Simulation summary

H-terminated Si(001)-(2×1) apart from the reaction site, with one subsurface Ge atom directly below the reaction site, reaction SiHCl3(g) → SiHCl2* + Cl* (dissociative adsorption) at the two atoms of one dimer (bare Si and bare Si), lateral cell area of 2.36 nm² | transition-state theory on ωB97M-V//r2SCAN+rVV10 (remark: r2SCAN+rVV10 missed its lab check on barriers) | log rate (base 10, s⁻¹ per free site) with the gas at 1 Torr as the initial state, at 400 °C: 2.5 | log rate (base 10, s⁻¹ per free site) with the gas at 1 Torr as the initial state, at 600 °C: 2.3 | log rate (base 10, s⁻¹ per free site) with the gas at 1 Torr as the initial state, at 800 °C: 2.2 | log rate (base 10, s⁻¹ per free site) with the gas at 1 Torr as the initial state, at 1000 °C: 2.1 | log10 of the rate coefficient in s⁻¹ for crossing the barrier out of the adsorbed state at 400 °C: 10.4 | log10 of the rate coefficient in s⁻¹ for crossing the barrier out of the adsorbed state at 600 °C: 10.7
amorphous hydrogenated silicon nitride (SiN:H) with 20 atomic percent hydrogen (simulation cell Si44N62H26), reaction Si-H + HBr → Si-Br + H2 of one molecule with one Si-H bond, at one 1.47 Å bond picked for a low transition state, with the attacked Si bonded to 1 H and 3 N, and the leaving H to 1 Si, in the product | r2SCAN+rVV10 (remark: the glass is a bond-switching model; the molecule splits at another bond first) | Si–Br distance (attacked atom to the molecule's Br): 2.22 Å
cubic BAs (F-43m), P on B's site, charge +2, no free-carrier scattering | HSE06 (partly with r2SCAN force constants) + T-matrix and Boltzmann transport (remark: the same calculation in r2SCAN missed its lab check on dopants that give free carriers; from a small supercell, whose images affect the defect strongly) | defect density threshold for 10% suppression of κph at T = 300 K: 1e+18 cm^-3 | defect density threshold for 50% suppression of κph at T = 300 K: 1.3e+19 cm^-3
the gas-phase dissociative ionization e⁻ + CrO2Br2 → CrO2Br⁺ + Br + 2 e⁻ | ωB97M-V//ωB97X-D3(BJ) (remark: not checked against measurements; a ground state's spin is unsure) | thermochemical threshold at 0 K: 12.70 eV
polar orthorhombic (Pca21) ZrO2, (111) film at 0% biaxial strain, single domain, axis 1 the long one and 3 along the polarization as counted from fluorite | r2SCAN (remark: not checked against measurements) | elastic stiffness coefficient c11 (Voigt notation): 357 GPa | elastic stiffness coefficient c22 (Voigt notation): 388 GPa | elastic stiffness coefficient c33 (Voigt notation): 380 GPa | elastic stiffness coefficient c23 (Voigt notation): 126 GPa | elastic stiffness coefficient c13 (Voigt notation): 103 GPa | elastic stiffness coefficient c12 (Voigt notation): 137 GPa
the gas-phase dissociative ionization e⁻ + SiCl2(NCMe) → SiCl(NCMe)⁺ + Cl + 2 e⁻, NCMe: acetonitrile | CCSD(T)//ωB97X-D3(BJ) (remark: not checked against measurements) | thermochemical threshold at 0 K: 10.15 eV
Sn substituting for Ti at the 180° domain wall on (100) in tetragonal PbTiO3, biaxially clamped to SrTiO3 along a and b, defect charge state 0, located at (0.5, 0.5, 0.5) of the paraelectric parent cell, periodic wall area 65 Å² per defect | PBEsol on r2SCAN+rVV10 geometries (remark: not checked against measurements) | defect–wall interaction energy, with attraction counted as positive: 0.099 eV | magnitude of the defect energy difference between the two domains: 0.001 eV
dissociative attachment of a free electron to OsH3 (gas phase, products OsH2⁻ and H) | ωB97M-V//ωB97X-D3(BJ) (remark: not checked against measurements) | thermochemical threshold at 0 K: 1.52 eV
magnesium oxide, point defect Zr_Mg, most favourable atomic arrangement for each defect charge | r2SCAN (remark: the supercell may bias an open shell's anisotropy; not checked against measurements) | minimum dE_f/dε over defect orientations for biaxial tensile strain in the (001) plane, q = +1, EF at the VBM: -174 meV/% | biaxial strain coefficient of the defect formation energy ((001) plane, tensile positive), highest value over all orientations, charge state +1, Fermi energy at the valence-band edge: -124 meV/% | strain derivative of the defect formation energy for uniaxial stress along [110] (tensile strain positive), charge state +1, EF at the VBM, minimum over defect orientations: -83 meV/% | formation energy change per unit tensile strain under [110] uniaxial stress, highest value over orientations, q = +1, EF at the valence band maximum: -59 meV/%
pristine (010) facet of Pnma NiSi (smallest lattice constant b), C atom (bonded to 2 H, C and Ga; one of 2 alike) of intact adsorbed GaEt3, adsorbate coverage of 0.89 per nm² | RPBE ΔSCF on r2SCAN+rVV10 geometries (remark: not checked against measurements; the thin slab distorts; the surface is metastable, as it has a lower form; partly dissociated, with a bond stretched by over 18%; at best metastable, as a reacted form is lower) | core-level C 1s binding-energy shift (relative to C bonded to 2 H, C and Ga in gaseous GaEt3, after adding the adsorbate-free surface's work function): -1.45 eV
aluminum nitride, point defect As_N, most favourable atomic arrangement for each defect charge | HSE06 (remark: not checked against measurements) | change in defect formation energy at -1.5% volumetric strain under hydrostatic deformation, charge state 0: 354 meV | change in defect formation energy at +1.5% volumetric strain under hydrostatic deformation, charge state 0: -346 meV | change in defect formation energy at -2% biaxial strain in the (001) plane for charge state 0: 699 meV | change in defect formation energy at +2% biaxial strain in the (001) plane for charge state 0: -688 meV | ΔE_form (-1% strain, uniaxial stress ∥ [100], q = 0, most stable orientation): 122 meV | ΔE_form (+1% strain, uniaxial stress ∥ [100], q = 0, most stable orientation): -125 meV
Y-doped ferroelectric ZrO2 (Pca21, 6.25% cation substitution, 1.56% of O sites vacant for charge compensation) with dopants filling adjacent (001) cation planes one after another, fully relaxed Zr30Y2O63 supercell | r2SCAN+rVV10 | effective coordination number of Y: 6.6 | mean bond length of yttrium atoms: 2.273 Å | effective coordination number of Zr: 6.6 | mean bond length of zirconium atoms: 2.144 Å | effective coordination number of O: 3.4 | mean bond length of oxygen atoms: 2.149 Å